First-principles data

## HfRhCuZn (I-4m2, tetragonal)
r2SCAN meta-GGA results
(ρλ)_ab: 28.11 10⁻¹⁶ Ω m²
bulk resistivity × MFP, c direction: 83.21 10⁻¹⁶ Ω m²

## AuCuCoSn (P3m1, trigonal), at 15 GPa
DFT (PBEsol) results
(ρλ)_ab: 10.46 10⁻¹⁶ Ω m²
bulk resistivity × MFP, c direction: 15.03 10⁻¹⁶ Ω m²